First-principles data

According to r²SCAN, the (001) surface of HfCoSi in Pnma (7.0 Å film) has a work function of 3.71 eV.

At the GGA-PBEsol level, a MgLa₃Al₂(110) slab in #123 (t_film = 10.6 Å) shows a work function of 2.90 eV.

According to LDA, a ZrNiSi(100) slab in #44 (t_film = 3.9 Å) has a work function of 4.54 eV.

According to GGA-PBEsol, a (001) film of Ca4LaSe5 (about 15 Å thick ({100} on the underlying cubic axes), with Sr for the outermost Ca) has a work function of 2.34 eV.